Compound & Space group & Case & Method & Remark & Result \\
\hline
PbCoIrMn & F$\bar{4}$3m & keeping the MnIrCoGe lattice & HSE06 hybrid DFT & - & density of states N(E) averaged over approximately E$_{F}$ ± 0.2 eV 0.237 states/eV per atom; spin polarization P close to the Fermi level 33.27 %; polycrystalline shear modulus in the Voigt-Reuss-Hill approximation 93.55 GPa; Young's modulus E in the Hill approximation 256.1 GPa; elastic constant C$_{11}$ 382.7 GPa; elastic constant C$_{12}$ 295.4 GPa \\
ordered Zn$_{0.2}$Hg$_{0.8}$Se$_{0.4}$Te$_{0.6}$ & I$\bar{4}$m2 & -0.5% equibiaxial strain in (001) & HSE06 hybrid DFT & - & calculated electronic band gap 0.2 eV \\
Li2InICl2 & I-42m & - & rMS-RPBEl & - & CBM effective mass 0.92 m0 \\
Zr$_{3}$Pb$_{2}$O$_{8}$ & C2/m & +1% equibiaxial strain in (010) & MN12-SX & doubtful: the k-points may have missed a band edge, or a crossing of bands & calculated electronic band gap 4.5 eV \\